Computed values

formula & space group & system & theory & remark & result \\
\hline
Ni2Si & Pnma, #62 & germanium atom occupying a nickel lattice site (GeNi), Ni site, Wyckoff 4c, nearest neighbor Si, dNN = 2.29 Å & r2SCAN + defect scattering theory & not checked against measurements & direction-averaged residual resistivity per atomic percent in the dilute limit 19.4 μΩ cm per at.%; residual resistivity increase per at.% of defects along [100], dilute limit 15.9 μΩ cm per at.%; dilute-limit defect resistivity per at.% for current along b 20.3 μΩ cm per at.%; specific residual resistivity along the c axis (dilute limit) 21.9 μΩ cm per at.% \\
amorphous In-Zn-O with In:Zn = 1:3 & - & Zn atom (bonded to 4 O; to 5 O without the defect; 3.01 Å from the defect) at interstitial H (charge -1; as H on metal; nearest metals Zn at 1.7 Å, Zn at 1.7 Å, In at 2.6 Å, Zn at 2.8 Å and Zn at 3.0 Å) & LAK on r2SCAN geometries & such values missed their lab check; a learned potential made the glass; usually not the lowest form at this charge; includes a lasting rearrangement of the glass & C_Q (e²qQ/h) of ⁶⁷Zn 31.2 MHz \\
monoclinic ZrO2, space group P21/c, with In on 12.5% and Nb on 12.5% of cation sites & - & fully relaxed Zr24In4Nb4O64 supercell, one special quasi-random structure & HSE06 on r2SCAN+rVV10 geometries & not checked against measurements & calculated bandgap (counting any defect levels) 4.40 eV \\
gas-phase reaction Si(CH3)3(OCH3) + Si(NH2)(OSiH3)3 → Si(CH3)3(NHSi(OSiH3)3) + CH3OH & - & second reactant: a molecular model of an amino group on oxide; surface modeled: silicon oxynitride & ωB97M-V//ωB97X-D3(BJ) & - & Eckart tunnelling factor κ at 100 °C for the highest TS 1; Eckart tunnelling factor κ at 200 °C for the highest TS 1; Eckart tunnelling factor κ at 300 °C for the highest TS 1; Eckart tunnelling factor κ at 400 °C for the highest TS 1 \\
cyclo-[C(CH2CH3)(SiH3)CHCHCHCH] on Si-terminated CoSi2(111) & - & - & rev-vdW-DF2 & this method missed its lab check & adsorption energy, with more negative values meaning stronger binding -0.59 eV; E_f [CH4(g)/SiH4(g)/H2(g) reference] 6.62 eV \\
substitutional F at the O site in a-InGaZnO with In:Ga:Zn = 4:2:3 & - & at an O site with original bond lengths of 1.92, 1.99 and 2.00 Å (Zn–O) and 2.17 Å (In–O) & r²SCAN & a learned potential made the glass; not checked against measurements; one site in one model; in a larger cell the conduction band may take its electrons; includes a lasting rearrangement of the glass & (1+/1-) thermodynamic transition level below the conduction band edge -0.80 eV \\
a-InGaZnO (In:Ga:Zn = 2:1:1) & - & In atom (bonded to 5 O at 2.07 to 2.32 Å) (the higher in coupling of 2 such), no defects, quench #7 & LAK on r2SCAN geometries & such values missed their lab check, which had only other elements; a learned potential made the glass; the sign means little, as η is near 1 & ¹¹⁵In quadrupolar coupling constant C_Q 85 MHz \\
V_O in TiN(111)/a-HfO2/TiN(111) with 5.2 additional O/nm² & - & distance to the outermost electrode plane 9.4 Å, interface 1, in am-HfO2, coordination 4 Hf, sheet density 8.6×10¹³ cm⁻² & LAK & one site in one model & formal charge state of the defect at the electrode's EF 0.00 e \\
Ru(0001) (clean surface) & - & reaction C6H17N2Si* + H2O → SiMe2(NMe2)2 + OH* at a full inhibitor layer of bis(dimethylamino)dimethylsilane (bound by SiMe2(NMe2)2 → SiC6H17N2* + ½ H2; 1.9 per nm²), cell footprint 1.57 nm² & rev-vdW-DF2//r2SCAN+rVV10 & r2SCAN+rVV10 missed its lab check on layers' densities and losses; the reference surface relaxed to a lower form & activation energy Ea referenced to the adsorbed state 0.84 eV; TS energy relative to separated reactants 0.51 eV; E(adsorbed products) − E(separated reactants) -0.09 eV; ΔE, separated reactants → separated products 0.56 eV; byproduct desorption energy, E_des 0.65 eV \\
gas-phase reaction MoCl4(NCMe)2 → MoCl4(NCMe) + MeCN & - & NCMe: acetonitrile & CCSD(T)//PBE0-D3(BJ) & - & ΔH_diss(298 K) of the bond 48.9 kJ mol⁻¹ \\
zinc-blende-type GaN alloyed with Zn and Hf at cation fractions of 16.7% and 16.7%, respectively & - & fully relaxed Ga32Zn8Hf8N48 supercell, one special quasi-random structure & r²SCAN & not checked against measurements & energy relative to the wurtzite phase 10.5 meV per formula unit \\
neutral Cu atom interacting with a neutral Y atom in vacuum & - & lowest state found, impact parameter b = 0, vs. Ecm & scalar-relativistic PBE0 & not checked against measurements & closest-approach distance at 1000 eV 0.602 Å; closest-approach distance at 3000 eV 0.4199 Å \\
bare β-Si3N4 (0001) surface & - & C atom (bonded to 3 H and Al, and to Si of the surface; one of 2 alike) of intact adsorbed AlMe3, θ = 0.67 nm⁻² & r2SCAN+rVV10 & the surface is metastable, as it has a lower form; at best metastable, as a reacted form is lower & length of the shortest carbon–hydrogen bond 1.09 Å; maximum C–H bond length 1.12 Å; C–Al bond length 2.14 Å; C–Si(surf) bond length 1.95 Å; z coordinate relative to the highest non-hydrogen atom of the slab without adsorbate 1.4 Å \\
180° polarization domain wall on (10-10) in wurtzite-structure GaN & - & IDB* polarity boundary, zigzag orientation & r2SCAN+rVV10 & this method missed its lab check & expansion normal to the domain wall 5 pm \\
clean Si(001)-(2×1) & - & reaction Ge2H6(g) → Ge2H5* + H* (dissociative adsorption; Ge2H5 goes to the Ge atom and H to the Si atom) at the two atoms of one dimer (bare Si and bare Ge), cell cross-section 2.36 nm² parallel to the surface & RPBE//r2SCAN+rVV10 & not checked against measurements & E_ads before reaction (negative = bound) 0.03 eV; energy of the product relative to the separated reactants -1.45 eV \\
gaseous MoCl3(NEt2) & - & name: trichloro(diethylamido)molybdenum & ωB97M-V//ωB97X-D3(BJ) & - & Mo(4d) character of the attached electron's orbital at the anion's equilibrium geometry 70 %; Cl(3p) character of the attached electron's orbital at the anion's equilibrium geometry 25 %; residual weight of the relaxed anion's extra-electron orbital after projecting out the occupied free-atom shells 4 %; root-mean-square (RMS) radius of the orbital occupied by the extra electron in the geometry-optimized anion 1.7 Å \\